[HSE06 ΔSCF on r2SCAN geometries] a-GaZnO (Ga:Zn = 1:1), Zn atom (neighbours O at 1.83 and 2.01 Å; H at 1.54 Å; nearest metal Ga at 3.03 Å; 1.54 Å from the defect) at an O vacancy holding one H (charge +1; as H on metal; the missing O was bonded to 1 Ga and 3 Zn; nearest metals Zn at 2.0 Å, Zn at 2.0 Å, Ga at 2.1 Å, Zn at 2.1 Å and Ga at 3.2 Å) (remark: not checked against measurements; a learned potential made the glass; without the cell's charged background, about 0.2 eV higher per unit of positive charge): Zn 2p BE shift vs. mean Zn BE of the defect-free film = 0.61 eV